Q: What does GGA-PBEsol give for a Rh_Cu^{0} center (site 3 of 3) in orthorhombic RhCu5 (#65) (supercell of 36 atoms)?
A: The near-Fermi-level density of states (DOS, window half-width ≈ 0.4 eV) is 0.649 states/eV per atom.